## Eu11Zn6Sb12 (space group C2/m)
r²SCAN+rVV10 results
density: 7.09 g/cm³
energy above competing phases: 0 meV/atom
cohesive energy: 3.39 eV/atom
states at Fermi level: 0.17 per eV per atom

## cubic SrTiO3 (space group Pm-3m), interstitial Cl
the study of a defect (r²SCAN, against HSE06's band edges) results
defect's formation energy in mid-gap, under the growth that favours it: 5.74 eV
interstitial's formation energy in mid-gap, from its element: 4.54 eV